First-principles data

Within PET-MAD, Lu6Ni9Zn14 (Fm-3m) (temperature: 800) is found to have an average linear CTE (300–800 K, MD with a universal MLIP) of 17.6 10⁻⁶/K and an axial CTE anisotropy α_max − α_min (300–800 K, universal MLIP MD) of 0.0 10⁻⁶/K.